DFT results

When the reaction MoCl5 → MoCl4* + Cl* at a full inhibitor layer of bis(dimethylamino)dimethylsilane (bound by SiMe2(NMe2)2 + H* → SiC4H12N* + C2H7N; 1.7 per nm²), less one molecule per cell, on amorphous HfO2 with 6.7 OH/nm² (10 Pa gas pressure, 1.19 nm² cell) is calculated with transition-state theory on HSE06-D3(BJ)//r²SCAN+rVV10 (remark: not checked against measurements; from a constrained structure, not a true saddle; in the adsorbed product the ligand only bridges to the surface; its electronic state is in doubt; no saddle was found; one patch of a glass that a learned potential made; the product can fall back, so it assumes a further step that takes 1 s; with estimated vibrations), the log10 of the site-normalized net reaction rate in s⁻¹ at 250 °C, with competing channels neglected is 4.1, the log10 of the site-normalized net reaction rate in s⁻¹ at 400 °C, with competing channels neglected is 3.1 and the log10 of the site-normalized net reaction rate in s⁻¹ at 550 °C, with competing channels neglected is 0.1.
When the reaction MoO2Cl2 → MoO2Cl* + Cl* at a full inhibitor layer of butanethiol (bound by BuSH → C4H9S* + ½ H2; 6.1 per nm²) on clean W(110) (10 Pa gas pressure, 1.48 nm² cell) is calculated with transition-state theory on rev-vdW-DF2//r²SCAN+rVV10 (remark: not checked against measurements; from a constrained structure, not a true saddle; the adsorbed precursor is ionized, so this holds only at about one per cell; the inhibitors move aside, over an unknown barrier; the top may be a constrained point on the way into the layer; with estimated vibrations), the log10 of the site-normalized net reaction rate in s⁻¹ at 250 °C, with competing channels neglected is -22.6, the log10 of the site-normalized net reaction rate in s⁻¹ at 400 °C, with competing channels neglected is -17.7 and the log10 of the site-normalized net reaction rate in s⁻¹ at 550 °C, with competing channels neglected is -14.5.
We ran transition-state theory on rev-vdW-DF2//r²SCAN+rVV10 on the reaction HfCl4 → HfCl3* + Cl* at a full inhibitor layer of ethanol (bound by EtOH → C2H5O* + ½ H2; 6.7 per nm²) on pristine (100) surface of TiN (10 Pa gas pressure, 1.78 nm² cell) (remark: not checked against measurements; from a constrained structure, not a true saddle; the top is only an upper limit; the top may be a constrained point on the way into the layer; with estimated vibrations) and found that its log10 of the site-normalized net reaction rate in s⁻¹ at 150 °C, with competing channels neglected is -15.2 and its log10 of the site-normalized net reaction rate in s⁻¹ at 250 °C, with competing channels neglected is -12.5.
We ran transition-state theory on r²SCAN+rVV10 on the reaction C3H9Si* → CH3* + C2H6Si* at a full inhibitor layer of (dimethylamino)trimethylsilane (bound by SiMe3(NMe2) → SiC3H9* + C2H6N*; 1.1 per nm²) on Ru(0001) with a (2×2) overlayer of 0.25 ML O in hcp hollow sites (1.76 nm² supercell) (remark: this method missed its lab check on layers' densities and losses; faster ways of decomposing weren't searched; the product can fall back, so it assumes a further step that takes 1 s; the products may lie far above their lowest places; with estimated vibrations) and found that its log10 of the site-normalized net reaction rate in s⁻¹ at 150 °C, with competing channels neglected is -9.3, its log10 of the site-normalized net reaction rate in s⁻¹ at 250 °C, with competing channels neglected is -7.6, its log10 of the site-normalized net reaction rate in s⁻¹ at 350 °C, with competing channels neglected is -6.5 and its log10 of the site-normalized net reaction rate in s⁻¹ at 450 °C, with competing channels neglected is -5.7.
We ran transition-state theory on r²SCAN+rVV10 on the reaction [C2H3O2]* + Mo(PhEt)2 → [C2H3O2]Mo(PhEt)* + PhEt (Mo(PhEt)2 = bis(ethylbenzene)molybdenum) at a full inhibitor layer of acetic acid (bound by AcOH + OH* → C2H3O2* + H2O; 3.4 per nm²), less one molecule per cell, on amorphous SiO2 with 4.1 OH/nm² (10 Pa gas pressure, 1.45 nm² cell) (remark: not checked against measurements; a structure isn't fully relaxed; from a constrained structure, not a true saddle; one patch of a glass that a learned potential made; the constraint may raise the top; the products lie above the transition state; the separated products may be too high; the slab has a lower form; with estimated vibrations) and found that its log10 of the site-normalized net reaction rate in s⁻¹ at 150 °C, with competing channels neglected is -14.8, its log10 of the site-normalized net reaction rate in s⁻¹ at 250 °C, with competing channels neglected is -12.1 and its log10 of the site-normalized net reaction rate in s⁻¹ at 350 °C, with competing channels neglected is -10.4.